Computed values

TaNi2Si2 (I4/mmm, #139) | r2SCAN+rVV10 | average DOS within approximately ±0.2 eV of the Fermi level: 0.441 states/eV per atom
VCo (Pm-3m, #221) | SCAN | average DOS within approximately ±0.2 eV of the Fermi level: 0.468 states/eV per atom | average Fermi velocity: 3.175 10⁵ m/s | spin polarization around the Fermi energy: 54.93 % | maximum spin magnetic moment on a single atom: 1.550 μ_B
Ti2Co3Al (R-3m) | TPSS | average DOS within approximately ±0.2 eV of the Fermi level: 0.903 states/eV per atom
ScPtCd (I4mm, #107), in the unit cell of ScPtAu | SCAN | average DOS within approximately ±0.2 eV of the Fermi level: 0.275 states/eV per atom | average Fermi velocity: 6.208 10⁵ m/s
Ta2Se (P4/nmm, #129), (001) in-plane biaxial strain of +2% | HSE06+D3(BJ) | average DOS within approximately ±0.2 eV of the Fermi level: 0.428 states/eV per atom | energy difference ΔE with respect to the unstrained lattice: 18.78 meV/atom | mean in-plane normal stress in the tension-positive convention: 8.139 GPa
Nb4C3N (P4/mmm, #123), in the unit cell of Hf4C3N | rSCAN | average DOS within approximately ±0.2 eV of the Fermi level: 0.448 states/eV per atom
Sc4Sb3Se (Pm-3m, #221) | r2SCAN+SOC | average DOS within approximately ±0.2 eV of the Fermi level: 0.291 states/eV per atom
TiCuAl4 (Cmmm) | HISS+SOC | average DOS within approximately ±0.2 eV of the Fermi level: 0.286 states/eV per atom
Lu2SbO2 (I4/mmm, #139) | HSE06 hybrid DFT | average DOS within approximately ±0.2 eV of the Fermi level: 0.099 states/eV per atom
YAlGe (P-6m2) | GAM (remark: doubtful: it relaxed to a cell whose proportions differ from the given one's by over 8%) | average DOS within approximately ±0.2 eV of the Fermi level: 0.419 states/eV per atom | average Fermi velocity: 6.653 10⁵ m/s | unscreened plasma energy averaged over polarisation directions: 5.451 eV | free-carrier plasma energy in the ab plane: 4.538 eV | Drude plasma frequency for light polarized along c: 6.925 eV | direction-averaged resistivity scaling figure of merit (ρ0λ): 12.51 10⁻¹⁶ Ω m²
L21 ScCu2In | r2SCAN meta-GGA | average DOS within approximately ±0.2 eV of the Fermi level: 0.347 states/eV per atom | average Fermi velocity: 6.257 10⁵ m/s
Y4LaAl5 (P4/mmm, #123) | r2SCAN+rVV10 | average DOS within approximately ±0.2 eV of the Fermi level: 0.347 states/eV per atom
CaVB4 (P6/mmm) | DFT (PBEsol) | average DOS within approximately ±0.2 eV of the Fermi level: 0.396 states/eV per atom | modulus of rigidity (Hill average): 187.7 GPa | modulus of elasticity (Hill average): 424.3 GPa | elastic stiffness coefficient c11: 501.0 GPa | elastic stiffness coefficient c12: 63.80 GPa | elastic stiffness coefficient c13: 59.85 GPa
Hf2MoCu (Fm-3m), on the lattice of Hf2MoPd | v2-sregTM | average DOS within approximately ±0.2 eV of the Fermi level: 0.711 states/eV per atom | average Fermi velocity: 4.033 10⁵ m/s
Mo2NiRh (Cmmm) | HSE06 hybrid DFT | average DOS within approximately ±0.2 eV of the Fermi level: 0.549 states/eV per atom | average Fermi velocity: 5.157 10⁵ m/s
hcp Zn (P63/mmc), started as Cmcm | optB88-vdW | average DOS within approximately ±0.2 eV of the Fermi level: 0.188 states/eV per atom | average Fermi velocity: 14.31 10⁵ m/s | unscreened plasma energy averaged over polarisation directions: 9.208 eV | free-carrier plasma energy in the ab plane: 8.665 eV | Drude plasma frequency for light polarized along c: 10.21 eV | direction-averaged resistivity scaling figure of merit (ρ0λ): 9.125 10⁻¹⁶ Ω m² [measured: plasma energy 10 eV]